compound & space group & theory & formation energy from the elements [eV per atom] \\
\hline
AuPd$_{2}$Zn & Fm$\bar{3}$m & r2SCAN & -0.35 \\